gaseous Ge(SiH3)⁺, singlet, cation of: (silyl)germanium by ωB97X-D3(BJ) => charge on the Ge atom from Hirshfeld population analysis (HPA) 0.78 e, Hirshfeld charge of the silyl group 0.22 e
gaseous GeH3(OMe)⁺, doublet, cation of: methoxygermane by ωB97X-D3(BJ) => charge on the Ge atom from Hirshfeld population analysis (HPA) 0.55 e, Hirshfeld charge on each terminal H atom bonded to the central Ge 0.01 e, total Hirshfeld charge of the OCH₃ ligand 0.42 e, integrated spin density on the Ge atom (Hirshfeld partitioning) 0.02, Hirshfeld spin on each terminal H bound directly to the central Ge 0.02, integrated spin density on the MeO moiety (Hirshfeld partitioning) 0.95
gaseous GeFCl, name: chlorofluorogermylene by ωB97X-D3(BJ) => charge on the Ge atom from Hirshfeld population analysis (HPA) 0.45 e, charge on the F atom from Hirshfeld population analysis (HPA) -0.25 e, charge on the Cl atom from Hirshfeld population analysis (HPA) -0.19 e
gaseous GeF4(thf), name: tetrafluoro(tetrahydrofuran)germanium by ωB97X-D3(BJ) => charge on the Ge atom from Hirshfeld population analysis (HPA) 0.65 e, minimum Hirshfeld charge on a single F atom -0.25 e, max. Hirshfeld charge on one F atom -0.23 e, Hirshfeld charge on the tetrahydrofuran ligand 0.27 e
gaseous GeH(OMe)3⁺, doublet, cation of: trimethoxygermane by ωB97X-D3(BJ) => charge on the Ge atom from Hirshfeld population analysis (HPA) 0.68 e, Hirshfeld atomic charge of the terminal H on the Ge centre 0.02 e, algebraically smallest sum of Hirshfeld atomic charges over one CH₃O ligand -0.04 e, highest Hirshfeld charge on a methoxy ligand 0.39 e, integrated spin density on the Ge atom (Hirshfeld partitioning) 0.02, Hirshfeld spin population ρ_spin of the single-atom H substituent on the central Ge 0.00
gaseous GeMeI⁺, doublet, cation of: iodo(methyl)germanium by ωB97X-D3(BJ) => charge on the Ge atom from Hirshfeld population analysis (HPA) 0.61 e, net Hirshfeld charge on the Me ligand 0.16 e, charge on the I atom from Hirshfeld population analysis (HPA) 0.24 e, integrated spin density on the Ge atom (Hirshfeld partitioning) 0.56, Hirshfeld spin population on the methyl ligand 0.21, integrated spin density on the I atom (Hirshfeld partitioning) 0.23
gaseous GeFI3, name: fluorotriiodogermane by ωB97X-D3(BJ) => charge on the Ge atom from Hirshfeld population analysis (HPA) 0.32 e, charge on the F atom from Hirshfeld population analysis (HPA) -0.23 e, Hirshfeld (stockholder) charge of each I atom -0.03 e
gaseous GeOBr2⁻, doublet, anion of: dibromooxogermanium by ωB97X-D3(BJ) => charge on the Ge atom from Hirshfeld population analysis (HPA) 0.17 e, charge on the O atom from Hirshfeld population analysis (HPA) -0.53 e, Hirshfeld (stockholder) charge of each Br atom -0.32 e, integrated spin density on the Ge atom (Hirshfeld partitioning) 0.45, integrated spin density on the O atom (Hirshfeld partitioning) 0.26, Hirshfeld ρ_s per Br atom 0.15
gaseous GeOCl2, name: dichlorooxogermanium by ωB97X-D3(BJ) => charge on the Ge atom from Hirshfeld population analysis (HPA) 0.57 e, charge on the O atom from Hirshfeld population analysis (HPA) -0.42 e, Hirshfeld (stockholder) charge of each Cl atom -0.07 e
gaseous Ge(O)Me2⁻, doublet, anion of: dimethyloxogermanium by ωB97X-D3(BJ) => charge on the Ge atom from Hirshfeld population analysis (HPA) 0.09 e, charge on the O atom from Hirshfeld population analysis (HPA) -0.62 e, Hirshfeld charge per methyl ligand -0.23 e, integrated spin density on the Ge atom (Hirshfeld partitioning) 0.56, integrated spin density on the O atom (Hirshfeld partitioning) 0.23, sum of Hirshfeld atomic spin populations within each CH3 ligand 0.11
gaseous Ge(OMe)4⁺, doublet, cation of: tetramethoxygermane by ωB97X-D3(BJ) => charge on the Ge atom from Hirshfeld population analysis (HPA) 0.72 e, algebraically smallest sum of Hirshfeld atomic charges over one CH₃O ligand -0.03 e, highest Hirshfeld charge on a methoxy ligand 0.39 e, integrated spin density on the Ge atom (Hirshfeld partitioning) 0.01, lowest Hirshfeld spin population on any one OMe ligand 0.01, highest sum of Hirshfeld atomic spin populations over one methoxido ligand 0.95
gaseous Ge(vinyl)2⁻, doublet, anion of: divinylgermanium by ωB97X-D3(BJ) => charge on the Ge atom from Hirshfeld population analysis (HPA) -0.22 e, Hirshfeld charge on each vinyl ligand -0.39 e, integrated spin density on the Ge atom (Hirshfeld partitioning) 0.62, Hirshfeld spin population on each vinyl ligand 0.19
gaseous GeCl3Br, name: bromotrichlorogermane by ωB97X-D3(BJ) => charge on the Ge atom from Hirshfeld population analysis (HPA) 0.40 e, Hirshfeld (stockholder) charge of each Cl atom -0.11 e, charge on the Br atom from Hirshfeld population analysis (HPA) -0.07 e
gaseous GeCl3(NCO), name: trichloro(isocyanato)germane by ωB97X-D3(BJ) => charge on the Ge atom from Hirshfeld population analysis (HPA) 0.50 e, Hirshfeld (stockholder) charge of each Cl atom -0.11 e, Hirshfeld charge on the isocyanato ligand -0.19 e
gaseous Ge(SiCl3)Cl3⁻, doublet, anion of: trichloro(trichlorosilyl)germane by ωB97X-D3(BJ) => charge on the Ge atom from Hirshfeld population analysis (HPA) 0.13 e, Hirshfeld charge on the trichlorosilyl ligand -0.24 e, min. Hirshfeld charge, single terminal Cl on central Ge -0.33 e, highest Hirshfeld charge on a terminal Cl atom bonded to the central Ge -0.24 e, integrated spin density on the Ge atom (Hirshfeld partitioning) 0.46, Hirshfeld spin population on the trichlorosilyl ligand 0.07
gaseous GeCl3(dmae)⁻, doublet, rearranged, anion of: trichloro(2-dimethylaminoethoxy)germane by ωB97X-D3(BJ) => charge on the Ge atom from Hirshfeld population analysis (HPA) 0.30 e, minimum Hirshfeld charge on a single Cl atom -0.35 e, max. Hirshfeld charge on one Cl atom -0.29 e, integrated spin density on the Ge atom (Hirshfeld partitioning) 0.43, lowest Hirshfeld atomic spin density among the Cl atoms 0.09, highest Hirshfeld spin population among the chlorine atoms 0.19